According to r2SCAN, Al5Ru in P-62m has a mean interband ε2 from 800 to 2500 nm of 15.